Computed values

Calculations on TiMnO₃-I with r²SCAN0 yield a total magnetic moment per atom of 0.00 μB/atom.
Calculations on ZnGeTeO6 (P312) with r²SCANh yield a total magnetic moment per atom of 0.00 μB/atom.
With DFT-r2SCAN, we obtain for GaMg₂CuS₄ (I-4) a total magnetic moment per atom of 0.00 μB/atom.
Calculations on BiAuW2O8 (C2/m) with r²SCAN+rVV10 yield a total magnetic moment per atom of 0.00 μB/atom.